Calculated properties

When an O atom (bonded to 1 In, 1 Ga and 2 Zn at 1.85 to 2.19 Å) in amorphous InGaZnO4 of low density (5.24 g/cm³) (defect-free, quenched sample 5) is calculated with r2SCAN (remark: such values missed their lab check; a learned potential made the glass), the quadrupole coupling C_Q of ¹⁷O is -2.34 MHz and the field-gradient asymmetry η is 0.45.